{"compound": "Si: silicon with 1 B, 1 O and 1 H added, and 2 Si removed, structure d68aed", "method": "PBEsol", "energy from the start [eV]": 0.35}